HSE06 on r2SCAN+rVV10 geometries run on La-doped layered hexagonal Ga0.75Sc0.25N (12.5% of cation sites, layers held flat), zero external stress, random alloy modelled by one Ga30Sc12La6N48 SQS (remark: this method missed its lab check) finished: calculated band gap Eg (counting any defect levels) = 2.34 eV
HSE06 on r2SCAN+rVV10 geometries run on polar orthorhombic HfO2 with Zr substituting for 25% of the cations, zero external stress, one special quasi-random Hf24Zr8O64 cell, domain-wall-free switching with interchange of the spacer and polar layers (remark: another path to the same state is lower) finished: calculated band gap Eg (at the transition state) = 6.46 eV